Simulation summary

formula	system	method	remark	quadrupole coupling C_Q of ¹¹⁵In [MHz]
a-InGaZnO4 obtained at a quenching rate of 270 K ps⁻¹	In atom (bonded to 5 O at 2.07 to 2.38 Å), defect-free, quenched sample 1	HSE06 on r²SCAN geometries	such values missed their lab check, which had only other elements; a learned potential made the glass	214